First-principles data

DFT-LDA run on Ge2Si in I-4m2, +1% biaxial strain in the (110) plane finished: strain energy = 1.926 meV/atom, average in-plane normal stress (+ tensile, − compressive) = 1.417 GPa
rigid-ion Morse (force field) run on ordered Sr0.5Ca0.5O in P-6m2, +2% uniaxial strain along [1-100] finished: strain energy = 2.050 meV/atom, σ (uniaxial, tension positive) = 2.182 GPa
PET-OMAD-S+D3(BJ) (machine-learned potential) run on Cs2LiInCl6 in R-3m, -0.8% biaxial strain in the (0001) plane finished: strain energy = 0.532 meV/atom, average in-plane normal stress (+ tensile, − compressive) = -0.424 GPa
PET-OMAD-S+D3(BJ) (machine-learned potential) run on ordered ScGa0.5Al0.5S3 in R3, +1% uniaxial strain along [0001] finished: strain energy = 0.515 meV/atom, σ (uniaxial, tension positive) = 0.862 GPa
DFT (PBEsol) run on ordered PbZr0.5Ti0.5O3 in Pmm2, -4.5% uniaxial strain along [010], other dimensions held finished: strain energy = 23.69 meV/atom, σ (uniaxial, tension positive) = -12.37 GPa
SevenNet-l3i5 (machine-learned potential) run on Fe2BiTiO6 in R3, +3% biaxial strain in the (0001) plane finished: strain energy = 16.94 meV/atom, average in-plane normal stress (+ tensile, − compressive) = 7.446 GPa
SevenNet-l3i5 (machine-learned potential) run on W2Re in Fmmm, +2% biaxial strain in the (001) plane finished: strain energy = 18.84 meV/atom, average in-plane normal stress (+ tensile, − compressive) = 9.013 GPa
MACE-MPA-0 (machine-learned potential) run on vanadium monoxide (VO) in I4/mmm, +3.6% shear strain between [110] and [001] finished: strain energy = 2.367 meV/atom, τ_shear = 1.975 GPa
SCAN run on Pb8S6SeTe in R-3m, -0.5% uniaxial strain along [0001] finished: strain energy = 0.113 meV/atom, σ (uniaxial, tension positive) = -0.259 GPa
DFT (r2SCAN) run on ordered Si0.125Ge0.875 in Pmm2, +2.25% shear strain between [100] and [010] finished: strain energy = 1.431 meV/atom, τ_shear = 0.961 GPa
MACE-MPA-0 (machine-learned potential) run on MoSi3C4 in Cm, -3% uniaxial strain along [001], other dimensions held finished: strain energy = 10.46 meV/atom, σ (uniaxial, tension positive) = -10.30 GPa
SevenNet-l3i5 (machine-learned potential) run on ordered Ga0.75Al0.25N in Pm, -3% biaxial strain in the (001) plane finished: strain energy = 23.41 meV/atom, average in-plane normal stress (+ tensile, − compressive) = -11.23 GPa